With CCSD(T)//ωB97X-D3(BJ), we obtain for the dissociative attachment process e + MoO(NH2) → O + Mo(NH2)⁻ in the gas phase (remark: not checked against measurements; some of this molecule's thresholds have a large triples correction) a thermodynamic energy threshold E_thr at 0 K of 6.00 eV.